Calculated properties

With DFT (r2SCAN), we obtain for hexagonal PPtSr [P-6m2] a strontium electric field gradient (V_zz) of -3.91 ×10²¹ V/m², a η of the EFG at Sr of 0.00, an absolute value of the nuclear quadrupole coupling constant of strontium of 28.9 MHz, a maximum strontium nuclear quadrupole resonance (NQR) frequency of 4.81 MHz, a phosphorus electric field gradient (V_zz) of -3.43 ×10²¹ V/m² and a η of the EFG at P of 0.00.
With DFT (r2SCAN), we obtain for monoclinic Cu3InPd6 [P21/m] an indium electric field gradient (V_zz) of 0.99 ×10²¹ V/m², a η of the EFG at In of 0.15, an absolute value of the nuclear quadrupole coupling constant of indium of 18.4 MHz and a maximum indium nuclear quadrupole resonance (NQR) frequency of 3.07 MHz.
Calculations on monoclinic FIrO2 [Cc] with DFT (r2SCAN) yield a fluorine electric field gradient (V_zz) of 17.4 ×10²¹ V/m² and a η of the EFG at F of 0.38.
Calculations on orthorhombic CaSi [Cmcm] with DFT (r2SCAN) yield a silicon electric field gradient (V_zz) of 2.87 ×10²¹ V/m² and a η of the EFG at Si of 0.76.
With DFT (r2SCAN), we obtain for hexagonal CDy5Si3 [P63/mcm] a silicon electric field gradient (V_zz) of 3.96 ×10²¹ V/m², a η of the EFG at Si of 0.22, a carbon electric field gradient (V_zz) of -1.20 ×10²¹ V/m² and a η of the EFG at C of 0.00.
Calculations on YScGeO5 [C2/c] with DFT (r2SCAN) yield an yttrium electric field gradient (V_zz) of 19.1 ×10²¹ V/m², a η of the EFG at Y of 0.75, a scandium electric field gradient (V_zz) of -7.94 ×10²¹ V/m², a η of the EFG at Sc of 0.41, an absolute value of the nuclear quadrupole coupling constant of scandium of 42.2 MHz and a maximum scandium nuclear quadrupole resonance (NQR) frequency of 8.89 MHz.
Calculations on cubic GaS4Ti2 [Fd-3m] with DFT (r2SCAN) yield a gallium electric field gradient (V_zz) of 0.55 ×10²¹ V/m², a η of the EFG at Ga of 0.00, an absolute value of the nuclear quadrupole coupling constant of gallium of 2.29 MHz, a maximum gallium nuclear quadrupole resonance (NQR) frequency of 1.14 MHz, a titanium electric field gradient (V_zz) of -1.86 ×10²¹ V/m² and a η of the EFG at Ti of 0.26.
With DFT (r2SCAN), we obtain for hexagonal CuNi3Y2 [P63/mmc] an yttrium electric field gradient (V_zz) of 0.28 ×10²¹ V/m², a η of the EFG at Y of 0.00, a nickel electric field gradient (V_zz) of -2.68 ×10²¹ V/m², a η of the EFG at Ni of 0.19, an absolute value of the nuclear quadrupole coupling constant of nickel of 10.5 MHz and a maximum nickel nuclear quadrupole resonance (NQR) frequency of 5.27 MHz.
Calculations on tetragonal AuOSc3 [I4/mcm] with DFT (r2SCAN) yield an oxygen electric field gradient (V_zz) of 0.23 ×10²¹ V/m², a η of the EFG at O of 0.00, an absolute value of the nuclear quadrupole coupling constant of oxygen of 0.144 MHz and a maximum oxygen nuclear quadrupole resonance (NQR) frequency of 0.043 MHz.
Calculations on hexagonal CuGa3Ge2Sc3 [P-62m] with DFT (r2SCAN) yield a scandium electric field gradient (V_zz) of 0.94 ×10²¹ V/m², a η of the EFG at Sc of 0.17, an absolute value of the nuclear quadrupole coupling constant of scandium of 4.99 MHz, a maximum scandium nuclear quadrupole resonance (NQR) frequency of 1.07 MHz, a copper electric field gradient (V_zz) of -2.29 ×10²¹ V/m² and a η of the EFG at Cu of 0.00.
Calculations on monoclinic Ba2CaCuF14Mo2 [C2/c] with r2SCAN+U yield a molybdenum electric field gradient (V_zz) of -3.50 ×10²¹ V/m², a η of the EFG at Mo of 0.97, an absolute value of the nuclear quadrupole coupling constant of molybdenum of 1.86 MHz and a maximum molybdenum nuclear quadrupole resonance (NQR) frequency of 0.495 MHz.
Calculations on orthorhombic Ag2Cr2MgO8 [Amm2] with DFT (r2SCAN) yield a silver electric field gradient (V_zz) of 4.02 ×10²¹ V/m², a η of the EFG at Ag of 0.94, a magnesium electric field gradient (V_zz) of -2.67 ×10²¹ V/m², a η of the EFG at Mg of 0.59, an absolute value of the nuclear quadrupole coupling constant of magnesium of 12.9 MHz and a maximum magnesium nuclear quadrupole resonance (NQR) frequency of 3.64 MHz.